* diamond-cubic germanium, interstitial hydrogen atom: hybrid DFT (HSE06) (−/+) CTL above the VBM 0.45 eV, (−/+) CTL below the CBM 0.30 eV